Calculated properties

r²SCAN on HSE06 geometries run on gallium nitride, V_{Ga}–Mn_{Ga}, charge 0, spin 5/2, about Cs symmetry, nucleus: Ga with 4 N at 1.93 to 1.95 Å, 3.16 Å from the atom with the most spin, mean of 2 alike (remark: may be spin-contaminated; the isotropic part lacks core polarization; in a test radical the isotropic part was over 25% off the all-electron value) finished: isotropic hyperfine parameter a(⁶⁹Ga) = 32.5 MHz, axial hyperfine coupling constant b of ⁶⁹Ga (with A∥ = a + 2b) = 1.59 MHz